Calculated properties

Calculations on Lu2CrO6 (I-42m) with r2SCAN yield a net spin moment of 0.00 μ_B/atom. Calculations on La3Fe2Sb6 (P21/m) with r2SCAN yield a net spin moment of 0.00 μ_B/atom. Calculations on Zr4AgC2 (P63/mmc) with r2SCAN (remark: the magnetic order is undecided) yield a net spin moment of 0.10 μ_B/atom. Calculations on Ba10La2Cu3O6N6 (C2/m) with r2SCAN (remark: the magnetic order is undecided) yield a net spin moment of 0.04 μ_B/atom.